First-principles data

an Al vacancy near the SiO2/polar-Al0.25Ga0.75N interfaces (3.1 Å into the Al0.25Ga0.75N from interface 1, the metal face, (0001), of Al0.25Ga0.75N against SiO2, site bonded to 4 N) was studied in DFT-HSE06 (remark: one site in one model; shallow levels aren't counted; the defect moves or rebonds away from this site; includes a wider rearrangement of the stack), where its preferred charge state in the p-type limit (Fermi level at the Al0.25Ga0.75N VBM) equals 4 e and its q (EF at Al0.25Ga0.75N CBM) equals -3 e.
an N vacancy with added F near the interface of Si3N4 on the polar faces of Al0.25Ga0.75N (3.9 Å into the Al0.25Ga0.75N from interface 1, the metal face, (0001), of Al0.25Ga0.75N against Si3N4) was studied in DFT-r2SCAN (remark: one site in one model; shallow levels aren't counted), where its preferred charge state in the p-type limit (Fermi level at the Al0.25Ga0.75N VBM) equals 2 e and its q (EF at Al0.25Ga0.75N CBM) equals 0.00 e.
oxygen vacancy (V_O) in the vicinity of the Al2O3/Al0.25Ga0.75N(0001) interface (3.1 Å into amorphous Al2O3 from interface 1 (Ga face, (0001), of Al0.25Ga0.75N), site bonded to 3 Al) was studied in DFT-HSE06 (remark: one site in one model; shallow levels aren't counted; a lower structure may be missing), where its preferred charge state in the p-type limit (Fermi level at the Al0.25Ga0.75N VBM) equals 2 e and its q (EF at Al0.25Ga0.75N CBM) equals 0.00 e.